amorphous InGaZnO4 (cooled at 270 K/ps), O atom (bonded to 1 In, 1 Ga and 1 Zn; 3.11 Å from the defect) at interstitial H (charge -1; as H on metal; nearest metals Ga at 1.6 Å, Ga at 2.0 Å, In at 2.6 Å, Zn at 3.5 Å and Zn at 3.5 Å)
functional: HSE06 on r2SCAN geometries
remark: such values missed their lab check; a learned potential made the glass; usually not the lowest form at this charge
C_Q (e²qQ/h) of ¹⁷O: 4.83 MHz